Formula	Method	Remark	Hopping barrier along the step's foot [eV]	Barrier for descending the step by a hop, from its upper edge [eV]	Barrier for descending the step by exchange, from its upper edge [eV]
homoepitaxial Ru adatom at the A step of Ru(0001) (square microfacet, Mg in every third edge site)	r2SCAN+rVV10	this method missed its lab check on barriers; the adatom is metastable, as it's lower once it enters or rearranges the surface; the slab's magnetism may be an artefact; the added element's arrangement is assumed	1.491	0.833	0.424